{"formula": "CdI2-type NiO2", "case": "+1.6% uniaxial deformation along [1-100]", "xc": "r2SCAN+D3(BJ)", "lowest optical phonon at the zone centre (negative if imaginary) [cm⁻¹]": 523.4}
{"formula": "Li2CaI4", "sg": "C2/m", "xc": "HSE06+BSE", "binding energy of the lowest direct exciton [eV]": 0.827, "energy of the lowest bright exciton [eV]": 4.683, "refractive index at 589 nm with excitons": 2.021}